Computed values

| Compound | Symmetry | Case | Theory | Specific surface energy [J m-2] |
|---|---|---|---|---|
| monoclinic Ba11Cd8Bi14 | C2/m | (100) surface plane | r²SCAN | 0.37 |